DFT results

* Mg2NiBeSi2 in #31: r2SCAN average volume per atom 14.3 Å3/atom